Simulation summary

Task: estimate the r2SCAN result for the (1 0 0) surface of orthorhombic Ti$_4$Al intermetallic (Imma) (4.4 Å thick film).
Answer: calculated VBM–CBM gap 0.00 eV

Q: What does rVV10 give for a neutral Ta vacancy (VTa) (next to 6 Se) in trigonal Se$_2$TaTe$_2$W (P3m1) (periodic cell with 36 atoms) (remark: doubtful: the cells may differ in a second way, such as a distortion that only some of them made, so their differences needn't come from the stated change)?
A: The density of states N(E) averaged over approximately E$_F$ ± 0.4 eV is 0.433 states/eV per atom.

Task: estimate the PBEsol result for monoclinic scandium aluminum niobium oxide Sc$_2$AlNbO$_7$ (Cm).
Answer: bulk modulus B 136 GPa

Q: What does PBEsol give for the (11-20) surface of Y3GeTe2 (P-3m1) (8.5 Å film)?
A: The surface energy γ is 1.09 J m⁻².

Q: What does optPBE-vdW give for a neutral Zn-on-Cd antisite (site 1 of 3) in MgCd3Zn2Se6 (P3m1) (48-atom cell, from the pure elements) (remark: doubtful: it includes the strain energy of another functional's geometry)?
A: The ΔE$_f$ is -0.36 eV.

Task: estimate the HSE06 result for a neutral Ba vacancy (VBa) in orthorhombic BaCuLaS$_2$Se (Cmcm) (periodic cell with 36 atoms).
Answer: calculated width of the largest electronic gap close to E$_F$ 1.967 eV, M$_{tot}$ per cell 2 μB and largest local spin magnetic moment μ$_{spin}$ 0.302 μB

Task: estimate the PBEsol result for the (1 0 0) surface of monoclinic SScSe (P2$_1$) (7.4 Å thick film) (remark: doubtful: the cells may differ in a second way, such as a distortion that only some of them made, so their differences needn't come from the stated change).
Answer: electron affinity χ 3.67 eV

Task: estimate the r2SCAN result for a vanadium dopant on a Ti site in cubic Ti$_2$MoCo intermetallic (Fm-3m) (1 out of 16).
Answer: density of states N(E) averaged over approximately E$_F$ ± 0.4 eV 0.831 states/eV per atom